DFT results

We ran r2SCAN on an interstitial He atom ($\mathrm{He_{i}}$) in Zr$_{5}$Al$_{2}$C$_{3}$ (R$\bar{3}$m) and found that its binding energy of one added He atom is -1.00 eV, its volume that one added He atom takes up is 2.7 Å³ and its change of the cell's net moment with one He atom added is 0.00 μB.
When K2Sr2Ta3O10 (I4/mmm) is calculated with r2SCAN, the formation energy is -3.0 eV per atom.
When a neutral N vacancy (VN) in Sr$_{3}$Be$_{4}$N$_{4}$Te (P4/nbm) is calculated with r2SCAN, the change of the net moment by a vacancy is 0.00 μB.
We ran PBEsol on Na$_{8}$(O$_{2}$)(PO$_{4}$)$_{2}$ (C2) and found that its density is 2.49 g/cm³.
When the (011) surface of Pt3P2 (Pccn) is calculated with r2SCAN, the work function is 5.3 eV.
When the (10$\bar{1}$0) face of In(IO$_{3}$)$_{3}$ (P6$_{3}$) is calculated with HSE06, with the vacuum from r²SCAN+rVV10, the ionisation energy by HSE06 is 8.44 eV and the electron affinity by HSE06 at the most stable face is 3.39 eV.
When RbNbO$_{3}$ (R3m) is calculated with HSE06, the calculated band gap is 4.0 eV.
We ran HSE06 on PbFCl-type CaHBr and found that its calculated least direct gap is 5.37 eV.
When hexagonal YFeO$_{3}$ (P6$_{3}$/mmc) is calculated with r²SCAN+U, the formation energy is -2.8 eV per atom.
When the (0001) surface of Li4Sc5Po6Te4 (P-3m1) is calculated with r²SCAN+rVV10, the surface energy is 0.2 J/m².
We ran r2SCAN on a (101)-oriented surface of magnesium nickel copper boride Mg2Ni5CuB (P4/mmm) (spin-unpolarized) and found that its surface energy is 2.0 J/m².
We ran VASP (PBEsol with hybrid band edges) on 800 °C-grown Si_(1−x)Ge_x:Ga (x = 10%, Ga concentration 10^19.25 cm⁻³) and found that its log10 of the holes per cm³ is 19.25, its log10 of the compensating charge per cm³ is 13.39 and its supersaturation is -0.0628 eV.
When Si: the Si(001) surface with 2 Cl and 2 H added, structure e47256 is calculated with our DFT code (PBEsol), the energy from the start is 0.35 eV.
We ran r2SCAN on HeCu$_{4}$Al$_{8}$ (Pm$\bar{3}$m) (no spin) and found that its formation energy is -0.1 eV per atom.
We ran HSE06 on LiCu$_{2}$I$_{3}$ (P3m1) and found that its calculated band gap is 3.0 eV.
When Rb$_{3}$Au$_{7}$ (Cmmm) is calculated with PBE, the magnetic moment is 0.0 μB per atom.